| formula | symmetry | functional | mixing enthalpy with respect to Pm InAlPAs and Pm InAlPSb [meV per atom] |
|---|---|---|---|
| ordered In0.5Al0.5P0.5Sb0.25As0.25 | Pm | SevenNet-l3i5 (machine-learned potential) | -4.863 |